{"formula": "c-Na3PSe4", "xc": "HSE06", "computed band gap [eV]": 2.0}
{"formula": "Al2Ca4Si2O11", "sg": "C2/c, #15", "xc": "HSE06", "computed band gap [eV]": 6.2}